Computed values

Within r2SCAN, TiSi2 (Strukturbericht C54), (131) twin boundary, Cl on Si site (occupying the Si site 1.1 Å away from the GB plane, solute areal density 1/(0.73 nm²), shortest axis a, longest axis c) (remark: not checked against measurements) is found to have a segregation energy from a substitutional site in bulk TiSi2 (negative if bound) of -0.28 eV.